First-principles data

According to transition-state theory on ωB97M-V//r²SCAN+rVV10, the reaction N-H* + Ru(tmm)(CO)3 → N-Ru(CO)3(tmm·H)* (Ru(tmm)(CO)3 = tricarbonyl(trimethylenemethane)ruthenium) at a full inhibitor layer of benzoic acid (bound by PhCOOH + NH2* → C7H5O2* + NH3; 4.3 per nm²), less one molecule per cell, on non-crystalline Si<sub>3</sub>N<sub>4</sub> with 4.3 surface NH<sub>2</sub> and 4.3 surface NH per square nanometer (in-plane cell area 1.16 nm², pressure of the gas 10 Pa) (remark: not checked against measurements; from a constrained structure, not a true saddle; its edge-sharing tetrahedra may be unusually reactive; one patch of a glass that a learned potential made; the product can fall back, so it assumes a further step that takes 1 s; the slab has a lower form; the true top may be higher; with estimated vibrations) has a log10 of the net rate per site in s⁻¹, ignoring competing reactions (150 °C) of -29.8, a log10 of the net rate per site in s⁻¹, ignoring competing reactions (250 °C) of -26.7 and a log10 of the net rate per site in s⁻¹, ignoring competing reactions (350 °C) of -24.6.